First-principles data

PBE0@PBE gives Ge₂SiN₄ (P2₁/m) a calculated electronic band gap of 4.8 eV.
DFT (LDA) predicts that ZrTi₃O₈ (C2/m) (-2% isotropic strain within the (001) plane) has a cell volume per atom of 10 Å³/atom.
DFT-PBEsol gives ScAlO3 (R3m) a calculated lowest direct band-gap energy E_dir of 4.435 eV.
PET-MAD-S 1.6 (machine-learned potential) gives Zr₂TaNb₂N₅ (R3m) (-1.5% isotropic strain within the (0001) plane) a cell volume per atom of 11 Å³/atom.
DFT-PBEsol predicts that Ca3Zn2CdS3Se3 (P31m) has an enthalpy of formation of -1.2 eV/atom.
DFT-PBEsol predicts that FeCoPtNi (Pmmm) has an enthalpy of formation of -0.1 eV/atom.
DFT-PBE predicts that Zr₂HfCN₂ (P3m1) has an enthalpy of formation of -1.5 eV/atom.
DFT (LDA) predicts that a sheet of In3Ga5Se8 (-2% biaxial strain in its plane) (remark: doubtful) has an E_vac − E_VBM of 6.0 eV.
HSE06@PBE gives MgSn₃O₄ (P4mm) (under 1.5 GPa) a calculated electronic band gap of 1.3 eV.
DFT-PBEsol gives YScTa₂O₈ (P2) (-0.8% [010] uniaxial strain) a cell volume per atom of 12 Å³/atom.
DFT-r2SCAN gives TaNbTe4 (P-6m2) (+2% biaxial strain in the (0001) plane, other dimensions held) a density of states within about 0.2 eV of the Fermi energy of 0.949 states/eV per atom.
DFT-r2SCAN predicts that Ga₃AlSb₄ (P3m1) has an a of 4.334 Å, a c-axis lattice parameter of 14.28 Å, a mass density of 5.172 g/cc, a nearest-neighbor distance averaged over all atoms of 2.659 Å, a shortest center-to-vertex distance in the Al coordination polyhedron of 2.661 Å and a longest Al–X distance (X = first-shell neighbor) of 2.686 Å.